Computed values

crystal	case	theory	remark	result
bare Si(100), with buckled dimers (p(2×2))	F atom (bonded to Ta; F-Ta 1.88 Å; one of 3 alike) of intact adsorbed TaF5, coverage 0.85 per nm²	HSE06 ΔSCF on r²SCAN+rVV10 geometries	its lab check passed, but had no case like this; partly dissociated, with a bond stretched by over 18%; less sure, as electrons probably drifted into a level that the hole pulls down	F 1s core-level binding energy (CLBE, from the surface's pre-adsorption vacuum level, aligned to one measured peak) 690.52 eV
amorphous Si3N4 with 4.3 NH2 and 4.3 NH per nm²	F atom (bonded to Si of the surface) of reacted hexafluorobutadiene (split into C4F5 (on N) and F (on Si)), coverage 0.86 per nm²	r²SCAN ΔSCF on r²SCAN+rVV10 geometries	its lab check passed, but had no case like this; one small patch, and a learned potential made the glass; the surface is metastable, as it has a lower form; other products may be lower	F 1s core-level binding energy (CLBE, from the surface's pre-adsorption vacuum level, aligned to one measured peak) 689.70 eV
dried a-SiO2 with strained, exposed Si atoms and 1.4 free OH groups per nm²	F atom (bonded to Si of the surface; one of 2 alike) of reacted HfF4 (split into F2Hf (on O) and 2 × F (on Si)), adsorbed at a surface density of 0.69 × 10¹⁴ per cm²	PBEsol ΔSCF on r²SCAN+rVV10 geometries	its lab check passed, but had no case like this; one small patch, and a learned potential made the glass; the surface is metastable, as it has a lower form; other products may be lower	F 1s core-level binding energy (CLBE, from the surface's pre-adsorption vacuum level, aligned to one measured peak) 692.33 eV
gaseous xenon difluoride (XeF2)	F atom (bonded to Xe; one of 2 alike), molecule in vacuo	PBEsol ΔSCF on r²SCAN+rVV10 geometries	its lab check passed, but lacked some of these elements	F 1s binding energy (referenced to the vacuum level, calibrated to one measured line) 691.46 eV; ΔBE(F 1s) vs. F bonded to H in HF(g) -2.85 eV